Within r²SCAN+rVV10, calcium oxide (100) (Fm-3m) covered by lanthanum(0001) (P63/mmc) (remark: this method failed a lab check: work of separation) is found to have an ideal work of separation of 0.749 J m⁻².
Within DFT-r2SCAN, In3O12Sn3Zr in #1 (NM calculation) is found to have an E_form of -2.04 eV atom⁻¹.
cesium lead bromide (010) (Pnma) covered by cadmium sulfide (110) (F-43m), lattice match 2 was studied in r²SCAN+rVV10, where its ideal work of separation equals 0.485 J m⁻², its shortest interfacial contact distance equals 2.71 Å and its interfacial dipole energy equals -0.00267 eV.
a copper germanium sulfide (010) (Cc)/sodium lutetium sulfide (10-14) (R-3m) junction was studied in r²SCAN+rVV10 with HSE06 band edges, where its valence band lineup (film measured from the substrate) equals 1.63 eV and its conduction band lineup (film measured from the substrate) equals -0.386 eV.
Within r²SCAN+rVV10 with HSE06 band edges, monolayer germanium monosulfide in contact with titanium nitride (110) (remark: the sheet didn't stay whole; this method failed a lab check: a barrier's change between two contacts, against spectra) is found to have an n-type barrier height of 1.41 eV and a p-type barrier height of 0.990 eV.
Within r²SCAN+rVV10, Ba4Ta2O9(10-10) (P63/m) covered by lithium iodide (110) (Fm-3m) is found to have an ideal work of separation of 0.706 J m⁻², a shortest interfacial contact distance of 1.85 Å and an interfacial dipole energy of 2.95 eV.
potassium sulfide (110) (Fm-3m) covered by titanium monosilicide (110) (Pnma) was studied in r²SCAN+rVV10, where its shortest interfacial contact distance equals 2.39 Å and its interfacial dipole energy equals 2.15 eV.
calcium orthostannate (010) (Pbam) covered by lead fluoride (110) (Fm-3m) was studied in r²SCAN+rVV10, where its ideal work of separation equals 1.74 J m⁻², its shortest interfacial contact distance equals 2.25 Å and its interfacial dipole energy equals 1.14 eV.
the InPt2Sn (21-30) surface in #187 was studied in DFT-r2SCAN, where its surface energy σ equals 1.16 J m⁻².
magnesium oxide (100) (Fm-3m) covered by cobalt monosilicide (100) (P213) was studied in r²SCAN+rVV10, where its shortest interfacial contact distance equals 1.80 Å and its interfacial dipole energy equals 1.69 eV.
calcium fluoride (111) (Fm-3m) covered by yttrium fluoride (101) (Pnma) was studied in r²SCAN+rVV10, where its ideal work of separation equals 0.816 J m⁻², its shortest interfacial contact distance equals 2.21 Å and its interfacial dipole energy equals 0.553 eV.
Within r²SCAN+rVV10 with HSE06 band edges, a discandium carbide (01-11) (P-3m1)/silicon triboride (010) (Imma) stack (remark: this method failed a lab check: a barrier's change between two metals on one substrate) is found to have an n-type barrier height of 0.629 eV and a p-type barrier height of 1.56 eV.